orthorhombic KGeBrCl2 in Pnma by r2SCAN+rVV10 -> density 3.03 g/cm³, cohesive energy 3.24 eV/atom
hexagonal MnRuP in P-62m by r2SCAN -> root-mean-square Fermi velocity 4.19 10⁵ m/s